elementary step cyclo[CH(CH2CH3)CH2CH2CH2CH2CH2]* → cyclo[C(CH2CH3)CH2CH2CH2CH2CH2]* + H* on the Mo(110) surface | r²SCAN+rVV10//rev-vdW-DF2 (remark: the same calculation in rev-vdW-DF2 missed its lab check) | activation energy from the adsorbed reactant 0.99 eV | E_a,app (from the gas-phase reactant) 0.02 eV
dissociation of adsorbed Al(CH3)2ClF into Al(CH3)2F* and Cl* on Al-terminated Al3Ti(110) | r²SCAN+rVV10//rev-vdW-DF2 (remark: the same calculation in rev-vdW-DF2 missed its lab check) | activation energy from the adsorbed reactant 0.54 eV